Formula  Case  Method  Remark  ICOHP_avg before modification (unbroken backbonds to Cu neighbors, lifted surface Cu coordinated to 3 added Cl) [eV]  ⟨ICOHP⟩ of intact backbonds to Cu after modification (lifted surface Cu bound to 3 added Cl) [eV]
Cl-adsorbed Cu(100) (θ = 15.8 Cl/nm², initially adsorbate-free surface)  1.01 nm² cell  r²SCAN+rVV10  a rebuilt layer, which a real surface needn't reach; from a provisional projection  -1.09  -0.59